crystal & space group & case & theory & remark & result \\
\hline
RbAuS$_{2}$ & P4/mbm, #127 & - & r²SCAN+SOC & - & E$_{f}$ -0.74 eV atom⁻¹ \\
ordered InBiSSe$_{0.5}$Te$_{1.5}$ & Imm2, #44 & - & r2SCAN & - & average bond length from Bi to its 6 closest atoms 3.063 Å \\
Mn$_{4}$CuAl$_{5}$ (110) & P4/mmm, #123 & 7.8 Å thick & PBEsol & - & surface formation energy 2.02 J m-2 \\
Ag$_{5}$In$_{4}$ (010) & P-1, #2 & 9.1 Å thick & r2SCAN & - & surface formation energy 0.70 J m-2 \\
TiFePt2 & I4/mmm & - & HSE12s & - & calculated energy gap 0.00 eV \\
HfWN$_{2}$ & P-6, #174 & - & PBEsol & - & N(E) within ~0.4 eV of E$_{F}$ 0.162 states/eV per atom \\
cubic TiS2 & Fd-3m & Y substituting for Ti, 1 in 16 & r2SCAN & - & calculated HOMO-LUMO gap 0.000 eV \\
Ti$_{3}$Co$_{5}$Al$_{2}$ (101) & P4/mmm, #123 & 11.4 Å thick & BEEF-vdW & doubtful: it includes the strain energy of another functional's geometry & surface formation energy 2.66 J m-2 \\
Bi$_{3}$AsS$_{3}$ & P2$_{1}$/m, #11 & - & HSE06 & - & shortest interatomic distance 2.542 Å \\
Ca$_{2}$IrPt$_{3}$Si$_{4}$ & P-4m2, #115 & neutral N$_\text{i}$, relative to the pure elements, supercell of 30 atoms & r²SCAN+SOC & doubtful: it includes the strain energy of another functional's geometry & ΔE$_{f}$ 1.00 eV \\
BeZnS$_{2}$ (110) & Pmn2$_{1}$, #31 & 9.7 Å thick & r2SCAN & - & ionization potential 5.85 eV \\
Tl2Cu2SnSe4 & Fmm2 & neutral Tl-on-Sn antisite, 36-atom cell, from the pure elements & r2SCAN & - & ΔE$_{f}$ 0.76 eV \\
Fr2NaFeCl6 & Fm-3m & (110) surface, 7.3 Å film & r²SCAN+rVV10 & doubtful: the result may have an error that comes from the set-up or the analysis & highest spin moment of any atom 4.019 μ_B \\
InSbCl6 & P312 & neutral Cl interstitial, 24-atom cell, from the pure elements & mBEEF & doubtful: it includes the strain energy of another functional's geometry & ΔE$_{f}$ 1.70 eV \\
YWO4 & C2/c & Hf substituting for Y, 1 in 4 & PBEsol & - & N(E) within ~0.4 eV of E$_{F}$ 0.483 states/eV per atom \\
Ag7Al & P-1 & neutral Ag interstitial, 24-atom cell & r²SCAN+D3(BJ) & - & N(E) within ~0.4 eV of E$_{F}$ 0.245 states/eV per atom \\